Calculated properties

Crystal, Case, Functional, Remark, "Summed infrared intensity of their stretches (before the step, field normal to the surface) [km/mol]"
OH-terminated α-cristobalite SiO2(101) with 4.9 single Si-OH groups per nm², "those unreacted O-H bonds that were held in place (3 per cell) around the step O-SiMe3* + Sn(NMe2)4 → O-Sn(NMe2)3* + SiMe3(NMe2) (earlier: SiMe3(NMe2) binds at O-H and loses NMe2 as HNMe2), 1.6 nm² supercell", finite-field PBEsol, not checked against measurements; each bond is taken as a local mode, 13
"m-HfO2(001), aminated, with bridging NH2 and bridging OH densities of 3.8 and 3.8 per nm² respectively", "those unreacted N-H bonds that were held in place (6 per cell) around the step N-H* + SiMe3(NMe2) → N-SiMe3* + HNMe2, 1.1 nm² supercell", finite-field PBEsol, not checked against measurements; each bond is taken as a local mode, 13